{"formula": "magnesium hexafluorogermanate", "sg": "R-3", "xc": "r2SCAN meta-GGA", "remark": "without LO-TO splitting", "maximum zone-center phonon frequency (no LO-TO splitting) [cm⁻¹]": 673}